Simulation summary

compound & space group & theory & remark & ΔH$_f$ [eV per atom] \\
\hline
Heusler MgNi$_2$In & - & PBEsol & - & -0.2 \\
InAl$_2$BSb$_4$ & R3m, rhombohedral & HSE06 & doubtful: it includes the strain energy of another functional's geometry & 0.1 \\
Cu$_6$Al$_2$B & Fm$\bar{3}$m, cubic & HSE06 & doubtful: it includes the strain energy of another functional's geometry & 0.1 \\
NbTiGe & P-62m & HSE06 & doubtful: it includes the strain energy of another functional's geometry & -0.7 \\
BePbSn2Te4 & P2/m & r2SCAN & - & -0.1 \\
LuRuIrGa$_2$ & I$\bar{4}$m2, tetragonal & PBEsol & - & -0.5 \\
ordered PbGe$_{0.5}$Si$_{3.5}$ & R3m, rhombohedral & r2SCAN+rVV10 & doubtful: it includes the strain energy of another functional's geometry & 0.3 \\
Ti$_2$NbC & C2/m, monoclinic & rev-vdW-DF2 & - & -0.5 \\